DFT (PBEsol) predicts that InMg5 (P-62m) (+1.5% uniaxial deformation along [0001]) has a calculated E_gap of 0.0 eV.
PBE0 gives LaYO3 (lanthanum yttriate) (P3m1) (uniaxial [1-100] strain of -2.25%, laterally clamped) (remark: doubtful: the k-points may have missed a band edge, or a crossing of bands) a calculated E_gap of 6.4 eV.
DFT (PBE) predicts that AuPd (R-3m) (+1.2% uniaxial deformation along [1-100]) has a calculated E_gap of 0.0 eV.
HSE06@PBE gives Mg4GeSiO8 (P3m1) (+3% biaxial strain in the (0001) plane) a calculated E_gap of 5.4 eV.
DFT (PBEsol) gives Cu4AuY (F-43m) ((001) in-plane biaxial strain of +1.5%) a calculated E_gap of 0.0 eV.
DFT (PBEsol) gives CuCrO2 (copper(I) chromite) (C2/m) a calculated E_gap of 1.1 eV. When CuCrO2 (R-3m) is measured, the band gap is 3.2 eV.
DFT (PBEsol) predicts that Ge3N4 (P31c) (at 4 GPa) has a calculated E_gap of 2.4 eV.
DFT (PBEsol) gives NbPF (Cmmm) a calculated E_gap of 0.0 eV.